{"compound": "Fe_Mo–V_Se complex in free-standing monolayer 2H-MoSe₂", "method": "rev-vdW-DF2", "remark": "its spin or shape changed in this method; not checked against measurements", "pairing energy (> 0 is attractive) for neutral pair from neutral constituents [eV]": 0.90}
{"compound": "Sn_W–H_ad defect pair in a free-standing trigonal-prismatic (2H) WS₂ monolayer", "method": "DFT-HSE06", "remark": "the same atoms are lower as another defect; not checked against measurements", "pairing energy (> 0 is attractive) for neutral pair from neutral constituents [eV]": 1.78}